Al4SSe2Te (P3m1); PBE+D3(BJ); electron band mass 0.62 m_0
GeO8SiSn2 (C2), -1.5% biaxial strain in the (001) plane; PBE; electron band mass 0.47 m_0
karrooite (MgTi2O5) (Cmcm), at 5 GPa; BLYP (remark: doubtful); electron band mass 1.75 m_0
ordered Sr0.5Ca0.5O (R-3m), -2.4% uniaxial strain along [0001]; PBE; electron band mass 0.55 m_0
KLaO6Zr2 (Amm2); SCAN; electron band mass 0.72 m_0
Ga4Se3S, sheet; PBEsol; electron band mass 0.21 m_0
Ge4SSe2Te (Pm); LDA; electron band mass 0.34 m_0
GeO6Si2 (C222), +2.4% biaxial strain in the (100) plane; r²SCAN; electron band mass 0.53 m_0